DFT results

- GaIn2Te3 (P-3m1), (0001)-plane biaxial strain: -1%: DFT-PBEsol phonon resistivity ρ_ph perpendicular to c at T = 300 K 21.12 uOhm cm, phonon-limited electrical resistivity ρ_c at 300 K 20.71 uOhm cm, electron-phonon mass enhancement parameter λ 0.613, electron mean free path (EMFP) at 300 K 6.465 nm
- VTi3C2As2 (P3m1), fixed Ti3VC2Sb2 cell: DFT-r2SCAN phonon resistivity ρ_ph perpendicular to c at T = 300 K 49.28 uOhm cm, phonon-limited electrical resistivity ρ_c at 300 K 120.2 uOhm cm, electron-phonon mass enhancement parameter λ 0.747, electron mean free path (EMFP) at 300 K 3.088 nm
- SnPd3Mg2 (P-3m1): DFT-r2SCAN phonon resistivity ρ_ph perpendicular to c at T = 300 K 8.644 uOhm cm, phonon-limited electrical resistivity ρ_c at 300 K 8.217 uOhm cm, electron-phonon mass enhancement parameter λ 0.337, electron mean free path (EMFP) at 300 K 13.24 nm
- alpha-tungsten monoboride (I41/amd): DFT-r2SCAN phonon resistivity ρ_ph perpendicular to c at T = 300 K 13.54 uOhm cm, phonon-limited electrical resistivity ρ_c at 300 K 18.66 uOhm cm, electron-phonon mass enhancement parameter λ 0.464, electron mean free path (EMFP) at 300 K 7.623 nm; vs measured: WB (β, orthorhombic Bf CrB-type, Cmcm): resistivity = 25 μΩ cm
- V2CSn (P63/mmc), fixed V2CGe cell: DFT-PBEsol phonon resistivity ρ_ph perpendicular to c at T = 300 K 14.74 uOhm cm, phonon-limited electrical resistivity ρ_c at 300 K 25.82 uOhm cm, electron-phonon mass enhancement parameter λ 0.348, electron mean free path (EMFP) at 300 K 6.483 nm
- Sc2SbTe (P4/mmm): DFT-r2SCAN phonon resistivity ρ_ph perpendicular to c at T = 300 K 28.34 uOhm cm, phonon-limited electrical resistivity ρ_c at 300 K 23.69 uOhm cm, electron-phonon mass enhancement parameter λ 0.309, electron mean free path (EMFP) at 300 K 6.833 nm
- corundum-type titanium sesquioxide (R-3c): DFT-PBEsol (remark: doubtful) phonon resistivity ρ_ph perpendicular to c at T = 300 K 118.4 uOhm cm, phonon-limited electrical resistivity ρ_c at 300 K 138.1 uOhm cm, electron-phonon mass enhancement parameter λ 0.526, electron mean free path (EMFP) at 300 K 4.006 nm
- Mg5Ag (R32), on the lattice of Mg5In: DFT-r2SCAN phonon resistivity ρ_ph perpendicular to c at T = 300 K 7.404 uOhm cm, phonon-limited electrical resistivity ρ_c at 300 K 6.116 uOhm cm, electron-phonon mass enhancement parameter λ 0.281, electron mean free path (EMFP) at 300 K 20.31 nm
- AuMoV2 (P4/nmm): DFT-r2SCAN phonon resistivity ρ_ph perpendicular to c at T = 300 K 29.57 uOhm cm, phonon-limited electrical resistivity ρ_c at 300 K 23.84 uOhm cm, electron-phonon mass enhancement parameter λ 0.585, electron mean free path (EMFP) at 300 K 7.257 nm
- InTi6Ge (P-6m2): DFT-r2SCAN phonon resistivity ρ_ph perpendicular to c at T = 300 K 144.2 uOhm cm, phonon-limited electrical resistivity ρ_c at 300 K 70.50 uOhm cm, electron-phonon mass enhancement parameter λ 0.469, electron mean free path (EMFP) at 300 K 2.396 nm
- AlTi2 (P63/mmc): DFT-PBEsol phonon resistivity ρ_ph perpendicular to c at T = 300 K 63.39 uOhm cm, phonon-limited electrical resistivity ρ_c at 300 K 41.76 uOhm cm, electron-phonon mass enhancement parameter λ 0.498, electron mean free path (EMFP) at 300 K 2.407 nm
- Zn2Ti (P-62m): DFT-PBEsol (remark: doubtful) phonon resistivity ρ_ph perpendicular to c at T = 300 K 70.45 uOhm cm, phonon-limited electrical resistivity ρ_c at 300 K 27.71 uOhm cm, electron-phonon mass enhancement parameter λ 0.188, electron mean free path (EMFP) at 300 K 5.631 nm